| crystal | symmetry | case | theory | result |
|---|---|---|---|---|
| MoReSe4 | P-6m2 | at 3 GPa | LDA | N(E) within ~0.2 eV of EF 0.533 states/eV per atom |
| hcp Rh | - | uniaxially strained by +0.8% along [11-20] | MEAM (force field) | lowest zone-center optical phonon frequency (negative if imaginary) 171.4 1/cm |
| trigonal WCo2 | P-3m1 | in the FeCo2 lattice | PBEsol | N(E) within ~0.2 eV of EF 1.112 states/eV per atom; average band velocity magnitude at EF 3.295 10⁵ m/s |
| AlTaO4 | Pbcn | -1% uniaxial strain along [010] | PBE | calculated smallest valence-to-conduction band gap at the same k-point 3.517 eV |
| monoclinic TiNiGe2Si2 | C2 | at a pressure of 5 GPa | r2SCAN | N(E) within ~0.2 eV of EF 0.531 states/eV per atom |
| orthorhombic TiV2Si6 | C222 | - | AM05 | N(E) within ~0.2 eV of EF 0.333 states/eV per atom |
| tetragonal LaScGa2O6 | P4/mmm | - | PBE | formation energy from the elements -2.32 eV atom⁻¹ |
| monoclinic Ti5MoN6 | C2/m | -3.6% strain along the [001] axis, no transverse cell relaxation | WC | N(E) within ~0.4 eV of EF 0.426 states/eV per atom |